DFT results

Crystal & Space group & System & Method & Remark & Result \\
\hline
ZnO & P6$_{3}$mc, no. 186 & Te substituting for O at the I2 intrinsic stacking fault on (0001), charge 0 & HSE06 on r²SCAN geometries & not checked against measurements & E$_{seg}$ at the site nearest the fault plane, negative for binding -0.193 eV \\
Ta & Im$\bar{3}$m, no. 229 & Ir substituting for Ta at the (112) coherent twin boundary, after sliding sideways from the ideal structure & DFT (r2SCAN) & not checked against measurements & E$_{seg}$ at the site nearest the fault plane, negative for binding 0.223 eV; segregation energy at the lowest-energy site near the fault (negative = bound) 0.134 eV \\
Ru & Fm$\bar{3}$m, no. 225 & Ru-site In at the (111) ISF & RPBE on rescaled r²SCAN geometries (VASP) & not checked against measurements; the reference site may not be converged & E$_{seg}$ at the site nearest the fault plane, negative for binding 0.731 eV; segregation energy at the lowest-energy site near the fault (negative = bound) -0.085 eV \\
Cu & Fm$\bar{3}$m, no. 225 & Cu-site V at the energy barrier top for 1/6[11$\bar{2}$] shear on (111) & PBEsol on r²SCAN geometries & not checked against measurements & E$_{seg}$ at the site nearest the fault plane, negative for binding 0.000 eV \\
AlRu & Pm$\bar{3}$m, no. 221 & Nb_Al at the unstable stacking fault (USF) of the [001](110) slip system & RPBE on r²SCAN geometries & not checked against measurements; the reference site may not be converged; the straight path's top, though a path that relaxes sideways is lower & E$_{seg}$ at the site nearest the fault plane, negative for binding 0.676 eV; segregation energy at the lowest-energy site near the fault (negative = bound) 0.004 eV \\
one antimony atom incorporated on the cobalt sublattice of CoSi at 0.1 Å below the Co/Si-terminated (100) face & - & Sb relaxes off the site & RPBE on rescaled rev-vdW-DF2 geometries & the same calculation in rev-vdW-DF2 missed its lab check on pure metals; metastable, as the impurity lies lower away from the site; reference state: metastable, as a structure with a displaced host atom lies over 1 eV lower & segregation energy E$_{seg}$ with respect to the same type of site at a depth of 4.3 Å (negative if this site is favoured) -5.04 eV \\
GaN & P6$_{3}$mc, no. 186 & Fe replacing Ga at the I$_{1}$ fault, (0001) plane,, charge 0 & DFT (r2SCAN) & not checked against measurements & E$_{seg}$ at the site nearest the fault plane, negative for binding 0.002 eV; segregation energy at the lowest-energy site near the fault (negative = bound) -0.005 eV; change in fault energy per 1% of sites, estimated for a dilute random solid solution 0.0 mJ/m² \\
SiC & P6$_{3}$mc, no. 186 & one S atom replacing one Si atom at the (3,1)-type single Shockley SF on (0001), 4H polytype, Zhdanov numbers counted towards the Si face, charge 0 & HSE06 on r²SCAN geometries (VASP) & not checked against measurements; a lower structure may be missing & segregation energy at the site closest to the fault plane (relative to the bulk cubic site, negative if bound) -0.060 eV \\
Si & Fd$\bar{3}$m, no. 227 & Ge substituting for Si at the (111) coherent twin boundary, charge 0 & HSE06 on r²SCAN geometries (VASP) & not checked against measurements & E$_{seg}$ at the site nearest the fault plane, negative for binding -0.013 eV \\
W & Im$\bar{3}$m, no. 229 & W-site Ga at the energy barrier top for 1/2[1$\bar{1}$1] shear on (110) & PBEsol on r²SCAN geometries & not checked against measurements & E$_{seg}$ at the site nearest the fault plane, negative for binding -0.749 eV \\
Ir & Fm$\bar{3}$m, no. 225 & Ir-site Mo at the (111) ISF & DFT (r2SCAN) & not checked against measurements & E$_{seg}$ at the site nearest the fault plane, negative for binding -0.285 eV \\
Al & Fm-3m & Ag on Al's site at the top of the slip by 1/6[11-2] on (111) & PBEsol on r²SCAN geometries & not checked against measurements & E$_{seg}$ at the site nearest the fault plane, negative for binding -0.003 eV \\
GaAs & F$\bar{4}$3m, no. 216 & As-site Te at the (111) ISF, charge +1 & HSE06 on r²SCAN geometries (VASP) & not checked against measurements; uncertain by about 0.005 eV from the potential step across the fault & dopant segregation energy at the site closest to the fault plane, taken from the side of the polar fault with the lower dopant energy, negative values meaning segregation is favored -0.038 eV \\
AlN & P6$_{3}$mc, no. 186 & Si_Al at the inversion domain boundary with the IDB* structure on the (10$\bar{1}$0) plane, charge +1 & PBEsol on r²SCAN geometries & not checked against measurements & E$_{seg}$ at the site nearest the fault plane, negative for binding 0.038 eV; segregation energy at the lowest-energy site near the fault (negative = bound) -0.093 eV \\
Ge & Fd$\bar{3}$m, no. 227 & interstitial Na atom at a coherent twin interface on the (111) plane, charge +1 & r²SCAN (VASP) & not checked against measurements & segregation energy at the lowest-energy site in the fault (negative = bound) -0.543 eV \\